Computed values

Q: What does PBEsol give for A15 IrNb3 (+1% biaxial strain in the (001) plane, other dimensions held)?
A: The mean density of states in a window of roughly ±0.2 eV centred on EF is 0.684 states/eV per atom, the energy relative to the unstrained structure is 5.869 meV atom⁻¹ and the mean biaxial stress (tension positive) is 5.568 GPa.

Q: What does PBEsol+SOC give for Zr2PdAu (space group Fm-3m)?
A: The mean density of states in a window of roughly ±0.2 eV centred on EF is 1.173 states/eV per atom.